Simulation summary

Calculations on ScAgZn2 in Fm-3m with r2SCAN+SOC yield a near-Fermi-level density of states (DOS, window half-width ≈ 0.2 eV) of 0.354 states/eV per atom and an average electron speed at the Fermi level of 6.201 10⁵ m/s. With HSE12s, we obtain for a neutral Ba vacancy (16-fold site) in Ba5Al5Si in P-6m2 (44-atom cell) a near-Fermi-level density of states (DOS, window half-width ≈ 0.4 eV) of 0.450 states/eV per atom. With DFT (r2SCAN), we obtain for La6Pd12PtZn4 in Amm2 (close pair) a near-Fermi-level density of states (DOS, window half-width ≈ 0.4 eV) of 0.382 states/eV per atom and a pairwise interaction energy ΔE_int (positive = repulsive) of 0.606 eV. With optB86b-vdW, we obtain for Co2PdNi2 in R3m, No. 160 a near-Fermi-level density of states (DOS, window half-width ≈ 0.4 eV) of 1.238 states/eV per atom, a spin polarization near the Fermi level of -66.33 % and a maximum site-projected spin moment of 1.736 μ_B. With hybrid DFT (HSE06), we obtain for Pt3Ag in P-6m2, No. 187 a near-Fermi-level density of states (DOS, window half-width ≈ 0.4 eV) of 0.685 states/eV per atom. With DFT (PBEsol), we obtain for Cl substituting for S in NiAs-type niobium monosulfide (1 in 18) a substitution energy E_sub of 1.9 eV. Calculations on Y7CoIrTe2 in Cm, No. 8 with DFT (r2SCAN) yield a mass density of 6.377 g/cm3, an average nearest-neighbor distance of 2.925 Å, a lattice constant a of 18.36 Å, a lattice parameter b of 3.917 Å, a length of lattice vector c of 9.560 Å and an angle between the a and c axes of the conventional cell of 121.2 degrees. Calculations on Mo substituting for vanadium in fcc vanadium dihydride (1 in 16) with DFT (r2SCAN) yield a near-Fermi-level density of states (DOS, window half-width ≈ 0.4 eV) of 0.502 states/eV per atom. With HSE06+D3, we obtain for a neutral Mo-on-W antisite (next to 6 S) in ordered W0.5Mo0.5SSe in P-6m2, No. 187 (36-atom cell) an average displacement of first-nearest-neighbor atoms away from the defect site of 0.001 Å and a maximum change in position of a host atom of 0.006 Å. With DFT (PBEsol), we obtain for a neutral Fe interstitial in BaOsFeO6 in P312, No. 149 (27-atom cell) a near-Fermi-level density of states (DOS, window half-width ≈ 0.4 eV) of 0.527 states/eV per atom, a spin polarization near the Fermi level of -47.55 %, a total spin moment ms of the cell of 3.998 μ_B and a maximum site-projected spin moment of 1.194 μ_B. Calculations on Zn substituting for Al in V2Ir3Al in P4/mmm, No. 123 (1 in 4) with DFT (PBEsol) yield a substitution energy E_sub of 1.2 eV. With DFT (PBEsol), we obtain for Ni3Cu in Imm2 a calculated band gap of 0.0 eV. With DFT (PBEsol), we obtain for NbMo2 in I4/mmm, No. 139 a mean atomic volume of 16 Å3/atom. With BLYP, we obtain for Lu substituting for Y in LaYOs4 in F-43m, No. 216 (1 in 4) (remark: doubtful: it includes the strain energy of another functional's geometry) a substitution energy E_sub of 0.1 eV. Calculations on Zr5Ru in C2/m, No. 12 with DFT (PBEsol) yield an enthalpy of formation of -0.2 eV atom⁻¹. Calculations on the neutral vanadium vacancy (site 4 of 5) in V12Ga3Sn in Pmmm, No. 47 (32-atom cell) with DFT (r2SCAN) yield a near-Fermi-level density of states (DOS, window half-width ≈ 0.4 eV) of 1.243 states/eV per atom. Calculations on ordered Ba0.5Sr0.25Ca0.25Te in P2/m, No. 10 with PET-OMat-S (machine-learned potential) yield an enthalpy of formation of -1.7 eV atom⁻¹. With r2SCAN+D3(BJ), we obtain for Sr substituting for Ba in Ba2ThAg2Se5 in C2/m, No. 12 (1 in 6) a substitution energy E_sub of 0.4 eV. Calculations on WIr2In in P4/mmm, No. 123 with r2SCAN+SOC yield a near-Fermi-level density of states (DOS, window half-width ≈ 0.4 eV) of 0.477 states/eV per atom. Calculations on the (010) facet of MnNi5 in Cmmm, No. 65 (15.7 Å film) with DFT-LDA yield a WF of 4.9 eV. Calculations on Pb substituting for Si (next to 2 Ge and 2 Si) in ordered Si0.5Ge0.25Sn0.25 in I212121, No. 24 (1 in 16) with DFT-LDA (remark: doubtful: it includes the strain energy of another functional's geometry) yield a substitution energy E_sub of 0.6 eV. Calculations on Al3Ga5P2Sb6 in Pm with PET-OMat-S (machine-learned potential) yield a VRH shear modulus G of 30.04 GPa, a Hill-averaged Young's modulus of 75.33 GPa, a largest normal-mode wavenumber at the simulation cell's Brillouin-zone center of 337.9 cm⁻¹, a ΔE_mix vs. R3m Ga4PSb3 and R3m Al4PSb3 of 1.806 meV/atom, a Poisson's ratio (Voigt–Reuss–Hill average) of 0.254 and an empirically estimated Vickers hardness of 4.536 GPa. With DFT (PBEsol), we obtain for HfTaNb in P3m1, No. 156 (remark: without LO-TO splitting) an ω_max(Γ) of 140 cm⁻¹. Calculations on ordered Ti2PdSi0.5Ge1.5 in Amm2, No. 38 with DFT (PBEsol) yield an aggregate compressional wave velocity VP of 6.201 km s⁻¹, a polycrystalline transverse sound velocity of 3.507 km s⁻¹ and a ΘD (elastic) of 469.0 K.